Crystal & Symmetry & Theory & Compression modulus [GPa] \\
\hline
CdO7Zn6 & Imm2, No. 44 & MACE-MPA-0 (machine-learned potential) & 120 \\
ScInO3 & Pm-3m & DFT-PBEsol & 139 \\
O6PbRuSr2 & P4/mmm, No. 123 & SevenNet-l3i5 (machine-learned potential) & 122 \\
TaW6Mo & R-3m & EAM (force field) & 286 \\